Simulation summary

compound; space group; system; functional; remark; result
Ni2CuAl; P4/mmm, tetragonal; -; DFT-LDA; -; "DOS near E_F (about ±0.2 eV) 0.252 states/eV per atom; G_VRH 94.60 GPa; Hill-averaged Young's modulus 246.2 GPa; c11 297.2 GPa; c12 141.2 GPa; c13 180.5 GPa"
InCu2Sn4; R-3m, rhombohedral; (11-20) biaxial strain, ε = +1%; DFT (r2SCAN); -; "DOS near E_F (about ±0.2 eV) 0.373 states/eV per atom; E(ε) − E(0) 1.065 meV atom⁻¹; average in-plane stress (tensile positive) 0.801 GPa"
MgZrZn; P4/nmm, tetragonal; -; BEEF-vdW; -; DOS near E_F (about ±0.2 eV) 0.591 states/eV per atom
ordered MoGe0.25Sn0.75; P-43m, cubic; -; DFT (PBEsol); -; "DOS near E_F (about ±0.2 eV) 1.076 states/eV per atom; DOS spin polarization near E_F 45.22 %; largest atomic spin magnetic moment 1.557 μB"
Au4SnSiBi4; Pm; -; hybrid DFT (HSE06); -; DOS near E_F (about ±0.2 eV) 0.303 states/eV per atom
SrHg3Ga; I4mm; -; r2SCAN+SOC; -; DOS near E_F (about ±0.2 eV) 0.409 states/eV per atom
HfGe2; Fddd, orthorhombic; lattice parameters set to TiGe2 values; LAK; -; DOS near E_F (about ±0.2 eV) 0.251 states/eV per atom
Ti5Mo; Cmmm, orthorhombic; -; BEEF-vdW; -; DOS near E_F (about ±0.2 eV) 1.518 states/eV per atom
Sc3NiCu2; Cmmm; -; vdW-DF3-opt2; -; DOS near E_F (about ±0.2 eV) 0.705 states/eV per atom
Ni4N; Pm-3m; -; SCAN; doubtful: the cells may be in different spin or electronic states, so their differences needn't come from the stated change; "DOS near E_F (about ±0.2 eV) 1.386 states/eV per atom; DOS spin polarization near E_F -63.68 %; largest atomic spin magnetic moment 0.865 μB"
Mg2NbZn3; P4/mmm, tetragonal; -; hybrid DFT (HSE06); -; "DOS near E_F (about ±0.2 eV) 0.341 states/eV per atom; G_VRH 37.32 GPa; Hill-averaged Young's modulus 95.90 GPa; c11 144.9 GPa; c12 33.91 GPa; c13 58.28 GPa"
Ti2Cu2C; R-3m, rhombohedral; lattice parameters set to Ti2Au2C values; hybrid DFT (HSE06); -; DOS near E_F (about ±0.2 eV) 0.365 states/eV per atom
CdGa; P-6m2, hexagonal; -; DFT (r2SCAN); -; "DOS near E_F (about ±0.2 eV) 0.377 states/eV per atom; ħω_p (directional average) 10.64 eV; in-plane Drude plasma frequency 11.12 eV; c-axis Drude plasma frequency 9.592 eV; bulk resistivity × MFP, directional mean 7.098 10⁻¹⁶ Ω m²; in-plane ρλ product 6.423 10⁻¹⁶ Ω m²"
Ca4AuGa; P4/mmm, tetragonal; -; DFT (PBEsol); -; "DOS near E_F (about ±0.2 eV) 0.716 states/eV per atom; ħω_p (directional average) 3.906 eV; in-plane Drude plasma frequency 4.021 eV; c-axis Drude plasma frequency 3.665 eV; bulk resistivity × MFP, directional mean 19.26 10⁻¹⁶ Ω m²; in-plane ρλ product 18.52 10⁻¹⁶ Ω m²"
ScTaP2; P4/mmm; -; DFT (r2SCAN); -; "DOS near E_F (about ±0.2 eV) 0.478 states/eV per atom; average Fermi velocity 7.099 10⁵ m/s; ħω_p (directional average) 6.442 eV; in-plane Drude plasma frequency 6.263 eV; c-axis Drude plasma frequency 6.786 eV; bulk resistivity × MFP, directional mean 9.132 10⁻¹⁶ Ω m²"
Heusler YPd2Sn; -; pressure: 7.5 GPa; r2SCAN+SOC; -; "DOS near E_F (about ±0.2 eV) 0.462 states/eV per atom; average Fermi velocity 5.254 10⁵ m/s"
TiZrSSe3; P3m1; -; DFT-LDA; -; DOS near E_F (about ±0.2 eV) 0.449 states/eV per atom
ZrGe; Cmcm; -1.5% biaxial strain in the (001) plane; DFT (PBEsol); -; "DOS near E_F (about ±0.2 eV) 0.324 states/eV per atom; average Fermi velocity 4.328 10⁵ m/s; E(ε) − E(0) 6.253 meV atom⁻¹; average in-plane stress (tensile positive) -3.679 GPa"
Hf2ZrGa3; Cmmm, orthorhombic; -; DFT-LDA; -; DOS near E_F (about ±0.2 eV) 0.667 states/eV per atom
Sc2ZnAl; P4/mmm, tetragonal; -; hybrid DFT (HSE06); -; "DOS near E_F (about ±0.2 eV) 0.416 states/eV per atom; average Fermi velocity 4.583 10⁵ m/s; G_VRH 53.58 GPa; Hill-averaged Young's modulus 131.5 GPa; c11 114.1 GPa; c12 60.15 GPa"
Ga3AlAs3N; Pmm2, orthorhombic; -; hybrid DFT (HSE06); -; DOS near E_F (about ±0.2 eV) 0.016 states/eV per atom
WTaN2; P3m1; -; DFT (r2SCAN); -; "DOS near E_F (about ±0.2 eV) 0.745 states/eV per atom; average Fermi velocity 2.760 10⁵ m/s; ħω_p (directional average) 3.992 eV; in-plane Drude plasma frequency 4.305 eV; c-axis Drude plasma frequency 3.277 eV; bulk resistivity × MFP, directional mean 10.36 10⁻¹⁶ Ω m²"
TiAgZn2; Fm-3m, cubic; -; PBEsol+SOC; -; "DOS near E_F (about ±0.2 eV) 0.622 states/eV per atom; average Fermi velocity 3.325 10⁵ m/s"
Zr2TiAu; P4/mmm, tetragonal; (100) biaxial strain, ε = +1.6%; DFT (r2SCAN); -; "DOS near E_F (about ±0.2 eV) 0.850 states/eV per atom; E(ε) − E(0) 5.610 meV atom⁻¹; average in-plane stress (tensile positive) 2.919 GPa"
Ti4Cr; I4/m, tetragonal; -; DFT-LDA; -; DOS near E_F (about ±0.2 eV) 1.432 states/eV per atom
In2NAs; P3m1; -1.5% biaxial strain in the (10-10) plane; rSCAN; -; DOS near E_F (about ±0.2 eV) 0.143 states/eV per atom
Cu2GeS3; Imm2, orthorhombic; uniaxial strain ∥ [010]: -1.5%; DFT (PBEsol); -; "DOS near E_F (about ±0.2 eV) 0.102 states/eV per atom; E(ε) − E(0) 1.409 meV atom⁻¹; uniaxial stress (tension positive) -1.653 GPa"
ordered HfS0.5SeTe0.5; P3m1, trigonal; -; SCAN+rVV10; -; DOS near E_F (about ±0.2 eV) 0.167 states/eV per atom
BaCaCd2Ag2; P-3m1; on the lattice of BaCaAu2Ag2; WC; -; DOS near E_F (about ±0.2 eV) 0.599 states/eV per atom
LaFe2C2; I4/mmm, tetragonal; (001) biaxial strain, ε = +1.5%; DFT (PBEsol); -; "DOS near E_F (about ±0.2 eV) 0.664 states/eV per atom; E(ε) − E(0) 4.189 meV atom⁻¹; average in-plane stress (tensile positive) 3.817 GPa"
Pd3PtGeSi3; P4mm, tetragonal; -; AM05; -; DOS near E_F (about ±0.2 eV) 0.346 states/eV per atom
AlHfBi; P4/nmm; -; DFT (r2SCAN); -; DOS near E_F (about ±0.2 eV) 0.328 states/eV per atom